Calculated properties

optB86b-vdW gives Ti substituting for Nb in C15 NbCo2 (Fd-3m) (1 in 8) (remark: doubtful: it includes the strain energy of another functional's geometry) an energy of substitution of -0.42 eV.
rev-vdW-DF2 predicts that GeSb₂S₂Te₂ (R3m) (remark: doubtful: the gap is so narrow that the bands may be inverted) has a CBM effective mass of 0.10 m_0.
PBE+D3(BJ) predicts that In₂AlGaS₂Se₂ (Pm) has an average distance d_avg from Ga to the 4 nearest atoms of 2.513 Å and an average distance d_avg from Al to the 4 nearest atoms of 2.434 Å.
DFT-PBEsol gives Pd₂PtNi₃Ge₂Si (Pm) an E_form of -0.50 eV/atom.
DFT-PBE predicts that the neutral palladium vacancy (V_Pd) in Ag₂PdO₂ (Immm) (35-atom supercell, referenced to the pure elements) has an E_form of 1.18 eV.
hybrid DFT (HSE06) predicts that SiGeAs2O (P21) (remark: doubtful: it includes the strain energy of another functional's geometry) has a formation energy referenced to the Cmc21 phases of Si₂As₂O and Ge₂As₂O of -8.125 meV atom⁻¹.
DFT-PBE gives As substituting for S in SnS2 (I41/amd) (1 in 16) (remark: doubtful) a total spin moment per cell of 0.333 μB and a largest single-site spin moment (m_max) of 0.068 μB.
MACE-MPA-0 (machine-learned potential) gives an isolated sheet of Sb₂SeTe₂ (Pm) (1L) (remark: doubtful: it includes the strain energy of another functional's geometry) an E_form of -0.18 eV/atom.
MACE-MPA-0 (machine-learned potential) predicts that ScCuTe₂ (P3m1) (remark: without LO-TO splitting) has an ω_max(Γ) of 214 cm⁻¹.
PW91 predicts that a (112̄0) slab of gallium(III) sulfide (R3̄c) (6.2 Å thick film) (remark: doubtful: it includes the strain energy of another functional's geometry) has a surface energy per unit area of 0.26 J/m2.
PET-OMAD-S (machine-learned potential) predicts that a neutral titanium-on-hafnium antisite (Ti_Hf) (site 1 of 4) in Hf₄TiS₂Se₈ (P3m1) (45-atom supercell, referenced to the pure elements) (remark: doubtful: it includes the strain energy of another functional's geometry) has an E_form of 0.71 eV.
DFT (LDA) predicts that neutral interstitial boron (Bᵢ) in rutile osmium dioxide (supercell of 24 atoms) has an electronic DOS in a window of about ±0.4 eV centered on the Fermi energy of 0.465 states/eV per atom.
PET-OMat-S (machine-learned potential) gives BaSr₂Co₃O₆ (C2) a bulk modulus B of 86 GPa.
DFT-PBE gives W substituting for Hf (site 1 of 2) in Hf4ZrC5 (R-3m) (8.33% W) an electronic DOS in a window of about ±0.4 eV centered on the Fermi energy of 0.192 states/eV per atom.
DFT-PBEsol gives a (010) slab of ordered Ge₀.₅Si₀.₅O₂ (P2₁/c) (6.6 Å thick film) (remark: doubtful: it includes the strain energy of another functional's geometry) a surface energy per unit area of 1.21 J/m2.
LAK gives tin at the arsenic position (Sn_As) in In₂GaAsSb₂ (Pmn2₁) (1 in every 4 substituted) (remark: doubtful: it includes the strain energy of another functional's geometry) an energy of substitution of 1.34 eV.
DFT (LDA) gives the neutral platinum vacancy (V_Pt) (site 2 of 3) in Pt₃PdSi₂ (C222) (supercell of 24 atoms) an electronic DOS in a window of about ±0.4 eV centered on the Fermi energy of 0.347 states/eV per atom.
DFT (LDA) predicts that the (010) surface of NaBS2 (P21/c) (8.2 Å film) has an E_vac − E_CBM of 3.07 eV.
HSE06+D3(BJ) predicts that a (001) film of SnO2 (about 8 Å thick, with Se for the outermost O) has an E_vac − E_CBM of 5.10 eV.
GFN1-xTB (tight binding) gives the neutral oxygen vacancy (V_O) (site 1 of 3) in ordered Hf₀.₂₅Ti₀.₇₅O₂ (Cmmm) (supercell of 24 atoms) a theoretical largest energy gap near the Fermi level of 1.992 eV and a theoretical E_LUMO − E_HOMO of 0.000 eV.
MACE-MPA-0 (machine-learned potential) gives lead at the hafnium position (Pb_Hf) in HfWN₂ (P6̄m2) (1 in every 9 substituted) an energy of substitution of 3.78 eV.
DFT-PBE predicts that K₃Ag₆Nb₂PS₁₂ (I222) has a reciprocal of the direction-averaged inverse hole effective mass of 0.561 m_0 and a formation energy referenced to the I4̄2m phases of KAg₂PS₄ and KAg₂NbS₄ of 1.997 meV atom⁻¹.
HSEsol gives W2MoSiGe5 (C2) (remark: doubtful: it includes the strain energy of another functional's geometry) a formation energy referenced to the C222 phases of W₂MoSi₆ and W₂MoGe₆ of 15.29 meV atom⁻¹.
AM05 gives TlSbSn₂O₆ (Amm2) a theoretical minimum direct energy gap of 1.305 eV.